{"formula": "amorphous SiO2 with 4.1 OH groups/nm²", "case": "O atom (bonded to C and Hf; one of 3 alike) of intact adsorbed Hf(OMe)4, adsorbed at a surface density of 0.69 × 10¹⁴ per cm²", "xc": "r²SCAN ΔSCF on r²SCAN+rVV10 geometries", "remark": "its lab check passed, but had no case like this; one small patch, and a learned potential made the glass; the surface is metastable, as it has a lower form", "O 1s XPS peak position on a binding-energy scale zeroed at the adsorbate-free surface's vacuum level and calibrated with one measured line [eV]": 536.79, "O 1s binding energy shift relative to the substrate peak [eV]": -1.42, "O 1s initial-state shift vs. the substrate line [eV]": -0.74, "screening component of the substrate-referenced oxygen 1s binding-energy shift [eV]": -0.68}